With PBEsol, we obtain for CoF6GaRb [P-31m, No. 162] a V/N of 16.7 A^3/atom. Calculations on LuO9Sc2Y3 [P3m1, No. 156] with HSE06 yield a heat of formation of -3.66 eV/atom. Calculations on GePb2Pd9 [P-3m1, No. 164] with mBEEF (remark: doubtful: it includes the strain energy of another functional's geometry) yield a heat of formation of -0.34 eV/atom. With BEEF-vdW, we obtain for Co5Pd2 [C2/m] a D(E) averaged from about 0.2 eV below to about 0.2 eV above E_F of 0.945 states/eV per atom, a spin polarization near the Fermi level of -76.34 % and a maximum spin magnetic moment on a single atom of 1.784 μB.